Calculated properties

interstitial H near the interface of HfSiO4 on Si(001), 0.6 Å into the Si from interface 1, the upper (001) face of Si against HfSiO4, bonded to 1 O at charge +1, bonded to 2 Hf at charge -1 / HISS (remark: one site in one model; its depth differs with its charge; the same calculation in HSE06 missed its lab check) / E(+1/-1) − E$_{V}$, with E$_{V}$ of Si 1.35 eV
Pt on Si's site with added H near the interface of Si3N4 on Si(001), 3.9 Å into the Si from interface 1 / TASK (remark: one site in one model; one charge is only metastable; not checked against measurements) / E(-1/-2) − E$_{V}$, with E$_{V}$ of Si 1.18 eV
an O vacancy near the interface of nitrided SiO2 on Si(001), 4.0 Å into the amorphous SiO2 from interface 1, at a site bonded to 2 Si / HISS (remark: one site in one model; one charge is only metastable; the same calculation in HSE06 missed its lab check) / E(+2/0) − E$_{V}$, with E$_{V}$ of Si -0.60 eV / E(+1/0) − E$_{V}$, with E$_{V}$ of Si -1.55 eV
interstitial O near the interfaces of the Hf$_{0.5}$Zr$_{0.5}$O$_{2}$/SiO$_{2}$/Si(001) structure, 1.5 Å into the amorphous SiO2 from interface 2, the first interface of SiO2 with Hf0.5Zr0.5O2, bonded to 1 O + 1 Si at charge 0, bonded to 2 Si at charge -2 / TASK (remark: one site in one model; one charge is only metastable; the defect moves or rebonds away from this site; not converged with the cell's size; its depth differs with its charge; the same calculation in HSE06 missed its lab check) / E(-1/-2) − E$_{V}$, with E$_{V}$ of Si -2.08 eV
N_Si near the Si$_{4}$O$_{5}$N$_{2}$/Si(001) interface, 7.3 Å on the silicon side of interface no. 1 / r²SCAN (remark: one site in one model; the same calculation in HSE06 missed its lab check) / E(0/-1) − E$_{V}$, with E$_{V}$ of Si 0.67 eV
interstitial H near the interface of HfO2 on Si(001), 0.5 Å into the Si from interface 2, the lower (001) face of Si against HfO2, bonded to 1 O at charge +1, bonded to 2 Hf at charge -1 / r²SCAN (remark: one site in one model; its depth differs with its charge; the same calculation in HSE06 missed its lab check) / E(+1/-1) − E$_{V}$, with E$_{V}$ of Si 0.59 eV
silicon vacancy close to the Si(001)/Si$_{2}$N$_{2}$O interface, 9.0 Å on the Si side of interface 2, site bonded to 4 Si atoms / HSE (remark: one site in one model; the defect moves or rebonds away from this site; this method missed its lab check) / E(-1/-2) − E$_{V}$, with E$_{V}$ of Si 0.93 eV / depth of the (-1/-2) transition level below the Si conduction band edge 0.19 eV / (-1/-2) charge transition level above the a-Si$_{2}$N$_{2}$O VBM 2.74 eV / E$_{c}$ − E(-1/-2), amorphous Si$_{2}$N$_{2}$O 2.27 eV
interstitial O near the interface of ZrO2/SiO2 on Si(001), 0.9 Å into the amorphous SiO2 from interface 1, the upper (001) face of Si against SiO2, bonded to 2 Si at charge +1, bonded to 2 Si at charge -2 / HSE (remark: one site in one model; one charge is only metastable; its rebonding leaves an atom further out short of a bond; the defect moves or rebonds away from this site; not converged with the cell's size; its depth differs with its charge; this method missed its lab check) / E(+1/-2) − E$_{V}$, with E$_{V}$ of Si -0.16 eV / depth of the (+1/-2) transition level below the Si conduction band edge 1.28 eV / (+1/-2) charge transition level above the a-SiO$_{2}$ VBM 3.74 eV / E$_{c}$ − E(+1/-2), amorphous SiO$_{2}$ 3.73 eV / (+1/-2) charge transition level above the a-ZrO$_{2}$ VBM 2.93 eV / E$_{c}$ − E(+1/-2), amorphous ZrO$_{2}$ 2.13 eV
near-interface O vacancy in Al$_{2}$O$_{3}$/Si(001), Si(001)/a-Al$_{2}$O$_{3}$, lower interface (#2), 6.7 Å into the Al$_{2}$O$_{3}$, bonded to 3 Al / HISS (remark: one site in one model; a lower structure may be missing; the same calculation in HSE06 missed its lab check) / E(+2/+1) − E$_{V}$, with E$_{V}$ of Si 1.00 eV